First-principles data

Compound & Space group & Functional & Atomic volume [A^3/atom] \\
\hline
PbGeI4 & C2/m & r²SCAN+rVV10 & 39.1 \\
Ca₅Sb₂ & C2/c, No. 15 & r²SCAN+rVV10 & 33.6 \\